Bi3SbTe6 in R-3m, interstitial Cu, an ordered alloy
functional: DD-RSH-CAM + a hydrogenic model with r2SCAN's band mass
remark: a lower state may be missing; spin-orbit coupling matters here, and is left out; less sure for a partly filled d or f shell; this method missed its lab check
charge-state transition level (+1/0) referenced to the VBM: 0.56 eV
donor ionization energy (+1/0): 0.00 eV